DFT results

compound	space group	system	method	computed bandgap energy [eV]
Nb2VCAs	Cmcm, no. 63	-	r²SCAN	0.0
KAgBr2	Cmcm, no. 63	-	HSEsol	3.1
PdPt2I6	P-1, no. 2	start: r²SCAN	GW (G0W0 from r2SCAN)	1.4
Tl2PbTe2	R-3m, no. 166	-	HSE06	0.4
Na3P7 (trisodium heptaphosphide)	R3c, no. 161	-	DD-r2SCANH	3.0
stannite-type Cu2CdGeTe4	-	-	HSEsol	0.7
TiCrAs	I4/mmm	-	r²SCAN	0.0
NaCdOF	P4/nmm, no. 129	-	DD-RSH-CAM with spin-orbit coupling	3.4
MoOsB	Pnma, no. 62	-	r²SCAN	0.0
LiBeH3	C2/c, no. 15	-	DD-RSH-CAM	7.1
RbLu2TaO6	P2_1/m, no. 11	-	HSE06	4.6
palmierite-type Ba3Nb2O8	R-3m	-	r²SCAN	5.3